Compound  Symmetry  System  Theory  Remark  Result
nickel monoaluminide  Pm3̄m  (110)[001] shear at a constant hydrostatic pressure of 4 GPa, other stress components relaxed, stress and strain relative to the hydrostatic state  DFT-PBEsol  not checked against measurements; in r2SCAN an instability sets in before the peak  ideal shear strength (first peak of the true stress) 18.5 GPa; engineering shear strain at the peak stress 24.5 %
amorphous Ga-Zn-O with Ga:Zn = 5:1  -  Ga atom (bonded to 5 O; 2.44 Å from the defect) at interstitial H (charge +1; as a hydroxyl; nearest metals Ga at 2.3 Å, Ga at 2.4 Å, Ga at 2.7 Å, Ga at 2.9 Å and Ga at 3.0 Å)  DFT-r2SCAN  such values missed their lab check; a learned potential made the glass  quadrupole coupling C_Q of ⁷¹Ga 9.1 MHz; field-gradient asymmetry η 0.36